SiO$_2$ (amorphous) with 2.1 × 10¹⁴ OSiMe3/cm² and 2.1 × 10¹⁴ OH/cm², etch step (*O)3Si(OH) + HF(g) + NH3(g) → (*O)3SiF + H2O(g) + NH3(g) (HF replacing OH, with NH3 as the proton's relay), Si center with Si-O distances of 1.60, 1.61, 1.62 and 1.65 Å before reaction, 1.62 Å bond cleaved, 1.45 nm² simulation cell; transition-state theory on RPBE//r2SCAN+rVV10 (remark: r2SCAN+rVV10 missed its lab check on barriers; a proton is already shared or passed in the adsorbed state; one patch of a glass that a learned potential made; one site of one small amorphous model); log10 k (k in s⁻¹, reaction from the adsorbed state, 25 °C) -5.2; log10 k (k in s⁻¹, reaction from the adsorbed state, 250 °C) 2.5
hydroxyl-covered (0001) face of hexagonal La$_2$O$_3$ with an areal density of 10.0 OH nm⁻², reaction OH* + H2O2 → OOH* + H2O (surface group's replacement), 1.20 nm² surface cell; transition-state theory on HSE06-D3(BJ)//r2SCAN+rVV10 (remark: not checked against measurements; a higher saddle may lie on the way; the barrier may be largely the molecule's release from another site; the product isn't quite the equation's; the products lie above the transition state); log10 of the surface reaction rate constant in s⁻¹, starting from the adsorbed state, at 100 °C 6.8; log10 of the surface reaction rate constant in s⁻¹, starting from the adsorbed state, at 200 °C 8.1; log10 of the surface reaction rate constant in s⁻¹, starting from the adsorbed state, at 300 °C 9.0; log10 of the surface reaction rate constant in s⁻¹, starting from the adsorbed state, at 400 °C 9.6